Simulation summary

LC-ωPBE-D3(BJ)/SMD//B3LYP-D4 run on H3PO4-promoted Si–N hydrolysis of SiH(NH2)2-NHSiH3 (H-rich nitride/polysilazane cluster model) in water, 3 added explicit waters, c(etchant) = 1 mol/L, along the associative path (remark: this method missed its lab check) finished: ΔG(INT3, adduct) vs. separated reactants at 25 °C = -46.4 kJ/mol, ΔG_IM4 relative to the sum of the isolated reactants (adduct, T = 25 °C) = -58.2 kJ/mol, relative Gibbs energy of transition state 5 (Si–O scission, 25 °C, separated reactants = 0) = -34.0 kJ/mol, Gibbs free energy of the fifth intermediate (adduct) relative to the separated reactants at 25 °C = -68.6 kJ/mol, ΔG(isolated reactants → adduct IM6) at 25 °C = -25.4 kJ/mol, Gibbs free energy of intermediate 7 (adduct) relative to the separated reactants at 25 °C = -50.1 kJ/mol